According to DFT-LDA, Sn2GeSSe5 in Cm has an excess enthalpy over a mechanical mixture of P31m Sn3SSe5 and P31m Ge3SSe5 of 12.64 meV/atom.